Computed values

crystal  system  functional  remark  transition-state level, with the zero of energy at the separated reactants [eV]  activation energy from the adsorbed state [eV]  shift of the transition-state energy by the inhibitor, inhibited less uninhibited surface, each at its best site [eV]
amorphous SiO$_2$ with 4.1 OH/nm²  reaction O-H* + MoCp2H2 → O-MoH(C5H5)2* + H2 (MoCp2H2 = bis(cyclopentadienyl)dihydridomolybdenum) at a full inhibitor layer of bis(dimethylamino)dimethylsilane (bound by SiMe2(NMe2)2 + H* → SiC4H12N* + C2H7N; 2.1 per nm²), less one molecule per cell,, in-plane cell area 1.45 nm²  rev-vdW-DF2//r²SCAN+rVV10  not checked against measurements; a spectator ligand has slipped on or left its metal; includes a rearrangement of the surface; one patch of a glass that a learned potential made; the reference layer relaxed to a lower form; the slab has a lower form  1.95  2.64  1.75